r²SCAN+rVV10 gives tetragonal ordered Pb2AlTa0.5Nb0.5O6 (I4/mmm, no. 139) (at the lattice parameters of Ba4Al2TaNbO12) a Hill shear modulus of 98.02 GPa, a Hill-averaged Young's modulus of 243.1 GPa, a c11 of 304.3 GPa, a c12 of 86.23 GPa and a c13 of 99.96 GPa.

PET-OMAD-S (machine-learned potential) gives hexagonal Be5Zr (P6/mmm, no. 191) a Hill shear modulus of 97.88 GPa, a Hill-averaged Young's modulus of 228.0 GPa, a c11 of 211.0 GPa, a c12 of 86.55 GPa, a c13 of 40.98 GPa and a c33 of 260.0 GPa.